Computed values

Within r²SCAN, Zr4Ti3HfN2 [Fmmm] is found to have a density of states within about 0.2 eV of the Fermi level of 0.867 states/eV per atom.
YScCu2O2Te2 [P4mm] was studied in M11, where its theoretical band gap equals 5.65 eV.
V3HfC2N2 [P3m1] was studied in SCAN (remark: doubtful: it includes the strain energy of another functional's geometry), where its formation energy equals -0.74 eV per atom.
Within optB88-vdW, Ni4PdSr [P-6m2] (remark: doubtful: it includes the strain energy of another functional's geometry) is found to have a formation energy of -0.12 eV per atom.